crystal, theory, bulk modulus [GPa]
cuprorivaite (calcium copper silicate), r2SCAN, 110